Cu2 In1 (space group P4/nmm) by GGA-PBEsol -> DOS near EF (about ±0.2 eV) 0.373 states/eV per atom, Drude ħω_p (rms average over x, y and z) 9.286 eV, bare in-plane plasma frequency ωp,ab 9.539 eV, Drude plasma energy ħω_p along the c axis 8.760 eV, ρ0λ averaged over transport directions 6.902 10⁻¹⁶ Ω m², resistivity–mean free path product in the basal plane 6.522 10⁻¹⁶ Ω m²